When a neutral vacancy on the Li sublattice (site 3 of 3) in rhombohedral Li₇NbO₆ (No. 146) (28 atoms/cell) is calculated with DFT-r2SCAN, the mean outward shift of the defect site's first shell of neighbours is 0.119 Å and the largest shift of a host atom is 0.150 Å.